## ordered Cd0.75Zn0.25S in P3m1, trigonal, +1.2% biaxial strain in the (0001) plane
HSE06@PBE results
calculated E_g (direct): 2.375 eV

## TiSiC2 in P6_3mc, hexagonal
PBE results
calculated E_g (direct): 1.224 eV

## HfSnO4 in Cmmm, orthorhombic, +3% shear strain between [010] and [001]
PBE results
calculated E_g (direct): 2.356 eV

## monoclinic NaOH in P2_1/m, monoclinic, +2.25% biaxial strain in the (010) plane, other dimensions held
HSE06@PBE results
calculated E_g (direct): 4.657 eV

## Pb2ScTaO6 in P4/mmm, at 8 GPa
HSE06 results
calculated E_g (direct): 3.046 eV

## zinc-blende Si0.5Ge0.5, -1.5% biaxial strain in the (001) plane
PBE0@PBE results
calculated E_g (direct): 3.321 eV

## Ge7Si in P3m1, -0.75% uniaxial strain along [11-20]
r²SCAN0 results
calculated E_g (direct): 1.593 eV

## ordered Ba0.5Sr0.5HfO3 in P4/mmm, tetragonal, +2.4% uniaxial strain along [110]
HSE06@PBE results
calculated E_g (direct): 5.621 eV

## ordered Mo0.5W0.5S2, isolated sheet
PBEsol results
calculated E_g (direct): 1.806 eV

## ilmenite CdSnO3 in R-3
HSE06 results
calculated E_g (direct): 2.869 eV
observed: band gap 3.07 eV (ilmenite)

## ordered AlP0.5As0.5 in P3m1, trigonal
HSE06@PBE results
calculated E_g (direct): 2.538 eV

## ordered ZnS0.5Se0.5 in P3m1, trigonal, -0.75% biaxial strain in the (0001) plane
HSE06@PBE results
calculated E_g (direct): 2.775 eV

## TiSiO4 in Cmmm, orthorhombic, +1.5% biaxial strain in the (001) plane
HSEsol results
calculated E_g (direct): 2.586 eV

## Mg6SeTe5 in P3m1, trigonal, +5.4% shear strain between [1-100] and [0001]
HSEsol results
calculated E_g (direct): 2.666 eV

## Al2InN3 in Cmc2_1, orthorhombic, +3% biaxial strain in the (001) plane, other dimensions held
HSE06@PBE results
calculated E_g (direct): 2.829 eV

## ordered InGa0.5Al0.5S3 in P-6m2, hexagonal, at 0.5 GPa
HSE06@PBE results
calculated E_g (direct): 1.247 eV